According to DD-RSH-CAM, Ca₃PbS₄ in P4/mmm (at 2 GPa) has a calculated band gap of 1.78 eV.
According to HSE06, MgLaLuSiO6 in R3 has a calculated lowest direct band-gap energy E_dir of 7.009 eV.